Calculations on ScInN2 (space group R-3m) (-1.5% uniaxial strain along [0001]) with MACE-MPA-0 (machine-learned potential) yield a volume of 12.0 Å³ per atom.

Calculations on CsCl-type NiMn with PW91 yield a density of states within about 0.2 eV of the Fermi level of 0.765 states/eV per atom, a mean Fermi velocity of 3.476 10⁵ m/s, a spin polarisation near the Fermi level of -65.04 % and a largest spin moment on one atom of 3.439 μB.

With MACE-MPA-0 (machine-learned potential), we obtain for Mn$_3$Co$_6$Ga$_2$Si (space group I4/mmm, no. 139) (-0.5% (001) biaxial strain) an energy relative to the unstrained cell of 0.359 meV/atom and a mean in-plane stress, positive in tension of -0.995 GPa.

Calculations on LaBiRu$_2$O$_6$ (space group P4/mmm, no. 123) with DFT-PBEsol yield a volume of 12.1 Å³ per atom.